r2SCAN meta-GGA predicts that the cesium lithium vanadium oxide Cs2LiVO4 (Cmc21) has a largest harvesting figure of 0.23 GPa.
PBEsol+U gives the bismuth iron oxide BiFeO3 (R3m) a largest harvesting figure of 103 GPa.
r2SCAN+rVV10 and r2SCAN gives the rubidium sulfide Rb2S5 (P212121) a largest harvesting figure of 0.12 GPa.
r2SCAN+rVV10 and r2SCAN predicts that C4H6FN3Zn (I-42d) has a largest harvesting figure of 0.11 GPa.